Q: What does r²SCAN+rVV10 give for the reaction Si-O + HBr → Si-Br + H-O of one molecule with one Si-O bond in a-SiO2 (one typical scissile bond of 1.62 Å in the bare host, first coordination shell of the Si to be attacked: 4 O, of the leaving O: 2 Si subtending 128°) (remark: a learned potential made the glass)?
A: The net Bader charge of the silicon atom under attack is 3.27 e and the net atomic charge of the leaving O from Bader analysis is -1.63 e.